DFT results

GGA-PBEsol run on CrCoB (Fmmm, orthorhombic), (110)-oriented surface, 7.1 Å thick (remark: doubtful) finished: surface energy = 3.35 J/m2
SCAN+rVV10 run on Ag2CdSiS4 (I-42m), (100) surface, 8.3 Å film (remark: doubtful: it includes the strain energy of another functional's geometry) finished: surface energy = 0.90 J/m2
rVV10 run on In4Ga4Se7Te (Pm) finished: bulk modulus = 28 GPa
r²SCAN+D3(BJ)-ATM run on V4ZnC2S (P-6m2, hexagonal), (11-20)-oriented surface, 7.5 Å thick finished: surface energy = 2.62 J/m2